Simulation summary

- isolated neutral C–Al atom pair, lowest electronic state found, head-on collision, by centre-of-mass energy: scalar-relativistic Hartree-Fock (remark: not checked against measurements) distance of closest approach r_0 at E = 1000 eV 0.2811 angstrom, distance of closest approach r_0 at E = 3000 eV 0.1539 angstrom
- isolated neutral Na–Sn atom pair, lowest electronic state found, the interaction energy over the bare nuclei's repulsion: scalar-relativistic r2SCAN (remark: not checked against measurements; the basis may hold a barely bound electron too tightly) screening function at r = 0.2 Å 0.251
- clean Cu(111), C atom (bonded to H, 2 C and Co; one of 5 alike) of intact adsorbed CoCp(CO)2, coverage 1.14 per nm²: PBEsol ΔSCF on r2SCAN+rVV10 geometries (remark: not checked against measurements) core-level C 1s binding-energy shift (relative to C bonded to H, 2 C and Co in gaseous CoCp(CO)2, after adding the adsorbate-free surface's work function) -1.54 eV
- AbBcA BaCcB → AbBcA CbAaC sliding pathway of bilayer α-In2Se3 with its four-coordinate sides on the outside, at -4% biaxial strain, sites lettered from the bottom, anions in capitals: LDA (remark: the same calculation in r2SCAN+rVV10 missed its lab check; a layer's own planes slip at some shifts, so it may keep its form only by symmetry) FK-model width of a shear domain boundary 3.52 nm